DFT results

AM05 run on Mg2Co2Ge in C2/m finished: density of electronic states g(E) within roughly 0.4 eV on either side of the Fermi level = 0.647 states/eV per atom, largest atomic spin magnetic moment = 0.001 Bohr magnetons